DFT results

Crystal	System	Theory	Remark	Result
C substituting for Hf near the a-HfO₂/a-SiO₂ interface	layer: amorphous SiO₂, distance from interface 2: 0.1 Å, bonded atoms: 7 O	DFT-HSE06	one site in one model; this method missed its lab check	isotropic Hf-177 hyperfine coupling of the atom with the most spin (charge state -1) 65.6 MHz
near-interfacial V_O in an amorphous HfO₂/Al₂O₃ bilayer, both layers amorphous	layer: amorphous HfO₂, distance from interface 1: 4.1 Å, bonded atoms: 3 Hf	DFT-HSE06	one site in one model; this method missed its lab check	isotropic Hf-177 hyperfine coupling of the atom with the most spin (charge state +1) 149.1 MHz